According to r²SCAN, Hg3TeSe2 (Cc) has a shear elastic modulus of 14 GPa and an elastic modulus (E) of 37 GPa.

According to r²SCAN+rVV10, Ag7Ga5 (C2/m) has a shear elastic modulus of 17 GPa and an elastic modulus (E) of 49 GPa.

At the r²SCAN level, Tm2Ti2O7 (Fd-3m) shows a shear elastic modulus of 115 GPa and an elastic modulus (E) of 292 GPa.

At the r²SCAN level, EuInN (Cmcm) shows a shear elastic modulus of 50 GPa and an elastic modulus (E) of 124 GPa.

At the r²SCAN+rVV10 level, Cu8Si (Cmcm) shows a shear elastic modulus of 59 GPa and an elastic modulus (E) of 160 GPa.

According to r²SCAN, MgCd4O5 (I-4) has a shear elastic modulus of 21 GPa and an elastic modulus (E) of 60 GPa.

At the r²SCAN level, Y2GeS (I4_1/amd) shows a shear elastic modulus of 55 GPa and an elastic modulus (E) of 134 GPa.

At the r²SCAN+rVV10 level, EuZn2Sb2 (P-3m1) shows a shear elastic modulus of 20 GPa and an elastic modulus (E) of 54 GPa.

According to r²SCAN+rVV10, Mn4FeGa (Immm) has a shear elastic modulus of 63 GPa and an elastic modulus (E) of 157 GPa.

At the r²SCAN level, Pt7Sb (Fm-3m) shows a shear elastic modulus of 33 GPa and an elastic modulus (E) of 94 GPa.

According to r²SCAN, FePdSb6 (C2/m) has a shear elastic modulus of 56 GPa and an elastic modulus (E) of 138 GPa.

At the r²SCAN level, Ga2Zr5N3 (R-3m) shows a shear elastic modulus of 107 GPa and an elastic modulus (E) of 266 GPa.